Sr/Ta co-substituted anatase TiO₂ with 1 Sr and 2 Ta on the Ti sublattice per 16 f.u., relaxed to zero stress, lowest-energy configuration sampled, SG C2, axes as in ideal anatase, a ≤ b
functional: LDA
remark: not checked against measurements; includes local shifts around the defects
average a-axis polar displacement of titanium atoms: 0.000 Å
average polar shift of Ti in the b direction: 0.000 Å
average polar displacement of Ti along c: 0.000 Å
P_ionic from formal oxidation states: 1.8 μC/cm²

HF adsorbed on chlorinated rutile TiO2(110), with 2.6 terminal Cl and 2.6 bridging Cl per nm², coverage 0.87 per nm², intact
functional: r2SCAN+rVV10
adsorbate charge state from Bader charge analysis (net charge, electron gain negative): -0.06 e
adsorption-induced vacuum level shift: -0.03 eV

free-standing GeO₂(101) thin film (rutile, P42/mnm, 6 cation layers), 2×1 slab, coverage of 1 NH₃ per 46 Å² on each face
functional: PBEsol on r2SCAN+rVV10 geometries
remark: not checked against measurements
surface energy (mean of both faces, relative to the crystal and free NH3 at 0 K): 1.02 J/m2
E − E(bulk P42/mnm rutile + free NH₃) at 0 K: 244.9 meV per cation
average adsorption energy E_ads per NH₃ molecule, referenced to the clean slab (negative if favourable): -1.709 eV

the reaction Ta((CH3)3CN)(CH3NCH2)(N(CH3)2)2* → Ta((CH3)3CN)(N(CH3)2)2* + CH3NCH2* on Si-terminated TaSi2(10-12)
functional: rev-vdW-DF2
transition-state Ta–N bond length for the bond being broken: 3.40 Å
imaginary frequency of the transition state (magnitude, rigid slab): 99 cm⁻¹
net atomic Bader charges summed over the adsorbate in the transition state: -0.95 e
E_ZPE(TS) − E_ZPE(IS): -0.01 eV

atomic Br adsorbed on Al/Sc-terminated Al3Sc(111) precovered with 13.8 Al per nm², supercell area of 1.16 nm²
functional: rev-vdW-DF2
sum of net atomic Bader charges over the adsorbate: -0.80 e
adsorption-induced work function change: 0.12 eV
largest harmonic frequency of the adsorbed species: 126 cm⁻¹

GeH4 adsorbed on hydroxylated hexagonal La2O3(0001), with 10.0 OH per nm², coverage 0.83 per nm², intact
functional: r2SCAN+rVV10
remark: one of several forms of this termination; the surface is metastable, as it has a lower form
adsorbate charge state from Bader charge analysis (net charge, electron gain negative): -0.01 e
adsorption-induced vacuum level shift: 0.15 eV

H-covered Ru(0001) at a coverage of 1.3 H atoms/nm², starting from the clean surface, 0.76 nm² supercell
functional: rev-vdW-DF2//r2SCAN+rVV10
remark: r2SCAN+rVV10 missed its lab check on level shifts
work function: 5.25 eV
work function shift with respect to the unmodified surface: 0.02 eV

GaN, complex formed by Al at the Ga position and a H interstitial defect (Al_{Ga}–Hᵢ), charge -1, atom: Al with 1 H at 1.76 Å and 4 N at 1.92 to 1.99 Å, part of the defect
functional: HSE06 ΔSCF on r2SCAN geometries
remark: such values missed their lab check, which had only other elements
Al 2p core-level binding energy shift relative to substitutional Al on the Ga site in charge state 0: -0.64 eV